DFT results

According to transition-state theory on optB88-vdW//r2SCAN+rVV10, the reaction O-H* + Ru(EtCp)2 → O-Ru(EtCp)* + EtCpH (Ru(EtCp)2 = bis(ethylcyclopentadienyl)ruthenium) at a full inhibitor layer of acetic acid (bound by AcOH + OH* → C2H3O2* + H2O; 3.4 per nm²), less one molecule per cell, on amorphous SiO2 with 4.1 OH per nm² (1.45 nm² cell, gas at 10 Pa) (remark: not checked against measurements; one patch of a glass that a learned potential made; the slab has a lower form; with estimated vibrations) has a log10 k in s⁻¹ for the product desorption step at 250 °C of 8.4.